| compound | case | method | remark | thermochemical threshold energy at 0 K [eV] |
|---|---|---|---|---|
| gas-phase ion-pair formation e⁻ + Ru(Me-amd)2(CO)2 → Ru(Me-amd)2(CO)⁻ (rearranged) + CO⁺ + e⁻ | Me-amd: N,N'-dimethylacetamidinato | PBE0-D3(BJ)//ωB97X-D3(BJ) | not checked against measurements | 15.08 |
| gas-phase ion-pair process e⁻ + Pt(O2CH)2 → Pt(O2CH)⁺ + O2CH⁻ + e⁻ | - | PBE0-D3(BJ)//ωB97X-D3(BJ) | not checked against measurements | 9.77 |
| gas-phase dissociative ionization e⁻ + AlCl2(dmae) → AlCl2 + dmae⁺ (rearranged) + 2 e⁻ | dmae: 2-dimethylaminoethoxo | r2SCAN-D4//ωB97X-D3(BJ) | not checked against measurements | 10.89 |
| gas-phase ion-pair formation e⁻ + Si(tBu)F3 → SiF3⁻ + tBu⁺ + e⁻ | - | PBE0-D3(BJ)//ωB97X-D3(BJ) | not checked against measurements | 8.15 |
| the gas-phase dissociative electron attachment e⁻ + InH → In + H⁻ | - | B2GP-PLYP-D3(BJ)//ωB97X-D3(BJ) | not checked against measurements | 1.86 |
| gas-phase dissociative electron attachment e⁻ + nPrCOOH → CH3CH2CH2CO + OH⁻ | parent molecule: butyric acid | B2GP-PLYP-D3(BJ)//ωB97X-D3(BJ) | not checked against measurements | 2.81 |
| Cl⁻ formation from gaseous GaHCl2 by electron-induced ion-pair dissociation, leaving GaHCl⁺ | - | r2SCAN-D4//ωB97X-D3(BJ) | not checked against measurements | 8.39 |
| gas-phase ion-pair formation e⁻ + AlMe(NH2) → AlMe⁺ + NH2⁻ + e⁻ | - | r2SCAN-D4//ωB97X-D3(BJ) | not checked against measurements | 10.17 |
| gas-phase dissociative electron attachment e⁻ + Rh(EtCp)2 → Rh(EtCp) + EtCp⁻ | - | ωB97M-V//ωB97X-D3(BJ) | not checked against measurements | 2.11 |
| gas-phase dissociative ionization e⁻ + tfac → CH3C(O)CHCO + CF3⁺ + 2 e⁻ | parent molecule: the neutral radical of the trifluoroacetylacetonato ligand | B2GP-PLYP-D3(BJ)//ωB97X-D3(BJ) | not checked against measurements | 10.05 |
| gas-phase ion-pair formation e⁻ + MgCp → Mg⁺ + Cp⁻ + e⁻ | - | B2GP-PLYP-D3(BJ)//ωB97X-D3(BJ) | not checked against measurements | 7.70 |
| ion-pair process e⁻ + RuBr2(CO)4 → [RuBr2(CO)3]⁻ + [CO]⁺ + e⁻ (gas phase) | - | ωB97M-V//ωB97X-D3(BJ) | not checked against measurements | 12.64 |
| dissociative ionization of gas-phase BFBr2 by electron impact to give BBr2⁺ + F + 2e⁻ | - | ωB97M-V//ωB97X-D3(BJ) | not checked against measurements | 14.12 |
| gas-phase dissociative ionization e⁻ + IrCp(CO)(py) → Ir(CO)(py)⁺ + Cp + 2 e⁻ | py: pyridine | r2SCAN-D4//ωB97X-D3(BJ) | not checked against measurements | 10.22 |
| ion-pair process e⁻ + InCl3(CO) → [InCl3]⁻ + [CO]⁺ + e⁻ (gas phase) | - | CCSD(T)//ωB97X-D3(BJ) | not checked against measurements | 11.94 |
| the gas-phase dissociative ionization e⁻ + InF(OH) → InF⁺ + OH + 2 e⁻ | - | PBE0-D3(BJ)//ωB97X-D3(BJ) | not checked against measurements | 11.40 |
| the gas-phase dissociative ionization e⁻ + SiClBrI2 → SiBrI2⁺ + Cl + 2 e⁻ | - | CCSD(T)//ωB97X-D3(BJ) | not checked against measurements | 11.65 |
| gas-phase electron-impact dissociative ionization IrF + e⁻ → Ir⁺ + F + 2e⁻ | - | r2SCAN-D4//ωB97X-D3(BJ) | not checked against measurements; includes a large, rough spin-orbit shift; a ground state's spin is unsure | 13.16 |
| process SiHClI2(g) + e⁻ → SiClI2(g) + H⁺(g) + 2e⁻ | - | CCSD(T)//ωB97X-D3(BJ) | not checked against measurements | 17.26 |
| gas-phase dissociative ionization e⁻ + HfCl(NMe2)3 → HfCl(NMe2)2 + NMe2⁺ + 2 e⁻ | - | ωB97M-V//ωB97X-D3(BJ) | not checked against measurements; a ground state's spin is unsure; the ion is taken intact, though it has a lower isomer | 13.05 |
| gas-phase ion-pair formation e⁻ + PMe2(NEt2) → PMe(NEt2)⁺ + CH3⁻ + e⁻ | - | B2GP-PLYP-D3(BJ)//ωB97X-D3(BJ) | not checked against measurements | 8.87 |
| gas-phase ion-pair formation e⁻ + TiCp(OMe) → Ti(OMe)⁺ + Cp⁻ + e⁻ | - | B2GP-PLYP-D3(BJ)//ωB97X-D3(BJ) | not checked against measurements | 8.88 |
| dissociative electron ionisation of an isolated TiF4(AsH3) molecule into TiF4⁺, neutral AsH3 and 2 outgoing electrons | - | PBE0-D3(BJ)//ωB97X-D3(BJ) | not checked against measurements | 14.45 |
| CF3C(O)C(CF3)2 + F⁻ channel of DEA to gaseous C5F10O | parent molecule: perfluoro(3-methyl-2-butanone) | PBE0-D3(BJ)//ωB97X-D3(BJ) | not checked against measurements | 1.01 |